(011) Co2 Y6 Zn1 surface (space group Immm), terminated by a half-occupied layer of Zn, with Y beneath / r2SCAN / work function 3.05 eV